ZnGa2S4 (P-42m) by r2SCAN => shear modulus 35 GPa, Young's modulus 87 GPa
Mg2Si2As3P (C2) by r²SCAN+rVV10 => shear modulus 33 GPa, Young's modulus 85 GPa
Zr6ON2 (P-31m) by r2SCAN => shear modulus 93 GPa, Young's modulus 236 GPa
TiNb3O6 (R-3) by r²SCAN+U => shear modulus 79 GPa, Young's modulus 204 GPa
BeSiAsP (I2_12_12_1) by r2SCAN => shear modulus 70 GPa, Young's modulus 167 GPa
HgIn4P4S (R3m) by r²SCAN+rVV10 => shear modulus 30 GPa, Young's modulus 78 GPa
ordered In0.25Al0.75Te (P6_3mc) by r2SCAN => shear modulus 11 GPa, Young's modulus 28 GPa
HgPdP2O7 (C2/c) by r²SCAN+rVV10 => shear modulus 25 GPa, Young's modulus 63 GPa
Sr3Sc4O9 (R3) by r2SCAN => shear modulus 63 GPa, Young's modulus 163 GPa
La4O4TeS2 (Amm2) by r2SCAN => shear modulus 27 GPa, Young's modulus 73 GPa
LuSnSbO6 (P312) by PBEsol => shear modulus 78 GPa, Young's modulus 200 GPa
Fe3GaC (R-3m) by r2SCAN => shear modulus 79 GPa, Young's modulus 203 GPa